Computed values

Crystal & Symmetry & Method & Result \\
\hline
Ag2 Sb1 Se2 Te1 & Cmc2$_{1}$ & r2SCAN+rVV10 & Drude plasma frequency 1.52 eV; v$_{F}$,rms 2.43 ×10⁵ m/s; ρ·λ 55.5 ×10⁻¹⁶ Ω m²; minimum plasma energy ħω_p 1.04 eV; ħω_p (max) 1.90 eV; ρ × λ (best axis) 35.2 ×10⁻¹⁶ Ω m² \\
Ge2 La3 Rh7 & R$\bar{3}$m & DFT (r2SCAN) & Drude plasma frequency 2.73 eV; v$_{F}$,rms 2.37 ×10⁵ m/s; ρ·λ 17.9 ×10⁻¹⁶ Ω m²; minimum plasma energy ħω_p 2.47 eV; ħω_p (max) 3.18 eV; ρ × λ (best axis) 13.1 ×10⁻¹⁶ Ω m² \\
Mn1 Pd1 Sc2 & P4/mmm & DFT (r2SCAN) & Drude plasma frequency 5.18 eV; v$_{F}$,rms 4.90 ×10⁵ m/s; ρ·λ 10.0 ×10⁻¹⁶ Ω m²; minimum plasma energy ħω_p 4.94 eV; ħω_p (max) 5.29 eV; ρ × λ (best axis) 9.26 ×10⁻¹⁶ Ω m² \\
Y3Cu2In & P4/mmm & DFT (r2SCAN) & Drude plasma frequency 4.00 eV; v$_{F}$,rms 4.74 ×10⁵ m/s; ρ·λ 15.1 ×10⁻¹⁶ Ω m²; minimum plasma energy ħω_p 3.71 eV; ħω_p (max) 4.14 eV; ρ × λ (best axis) 14.4 ×10⁻¹⁶ Ω m² \\
Sc6CrGa2 & P-62m & DFT (r2SCAN) & Drude plasma frequency 2.73 eV; v$_{F}$,rms 3.10 ×10⁵ m/s; ρ·λ 23.5 ×10⁻¹⁶ Ω m²; minimum plasma energy ħω_p 1.26 eV; ħω_p (max) 4.38 eV; ρ × λ (best axis) 10.3 ×10⁻¹⁶ Ω m² \\
Co1 Cu1 Ga1 La2 & P2$_{1}$/m & DFT (r2SCAN) & Drude plasma frequency 2.04 eV; v$_{F}$,rms 2.12 ×10⁵ m/s; ρ·λ 27.7 ×10⁻¹⁶ Ω m²; minimum plasma energy ħω_p 1.56 eV; ħω_p (max) 2.71 eV; ρ × λ (best axis) 15.7 ×10⁻¹⁶ Ω m² \\
Ga1 Ru4 Zr5 & P4/mmm & DFT (r2SCAN) & Drude plasma frequency 2.80 eV; v$_{F}$,rms 3.34 ×10⁵ m/s; ρ·λ 23.0 ×10⁻¹⁶ Ω m²; minimum plasma energy ħω_p 2.44 eV; ħω_p (max) 2.96 eV; ρ × λ (best axis) 22.1 ×10⁻¹⁶ Ω m² \\
Ac1 H1 Ru1 Si1 & P4/nmm & DFT (r2SCAN) & Drude plasma frequency 2.50 eV; v$_{F}$,rms 4.14 ×10⁵ m/s; ρ·λ 34.4 ×10⁻¹⁶ Ω m²; minimum plasma energy ħω_p 2.32 eV; ħω_p (max) 2.84 eV; ρ × λ (best axis) 28.4 ×10⁻¹⁶ Ω m² \\
Au2 Ta2 V1 & I4/mmm & DFT (r2SCAN) & Drude plasma frequency 3.96 eV; v$_{F}$,rms 3.75 ×10⁵ m/s; ρ·λ 12.3 ×10⁻¹⁶ Ω m²; minimum plasma energy ħω_p 3.11 eV; ħω_p (max) 4.33 eV; ρ × λ (best axis) 10.5 ×10⁻¹⁶ Ω m² \\
Mg2 Pd4 Y3 & C2/m & DFT (r2SCAN) & Drude plasma frequency 3.44 eV; v$_{F}$,rms 4.53 ×10⁵ m/s; ρ·λ 20.0 ×10⁻¹⁶ Ω m²; minimum plasma energy ħω_p 2.45 eV; ħω_p (max) 4.22 eV; ρ × λ (best axis) 14.3 ×10⁻¹⁶ Ω m² \\
Mn1 Nb2 Ta1 & P4/mmm & DFT (r2SCAN) & Drude plasma frequency 5.19 eV; v$_{F}$,rms 3.91 ×10⁵ m/s; ρ·λ 8.02 ×10⁻¹⁶ Ω m²; minimum plasma energy ħω_p 3.59 eV; ħω_p (max) 5.82 eV; ρ × λ (best axis) 6.44 ×10⁻¹⁶ Ω m² \\
L12 MgAg$_{3}$ & Pm$\bar{3}$m & DFT (r2SCAN) & Drude plasma frequency 8.84 eV; v$_{F}$,rms 13.7 ×10⁵ m/s; ρ·λ 8.84 ×10⁻¹⁶ Ω m² \\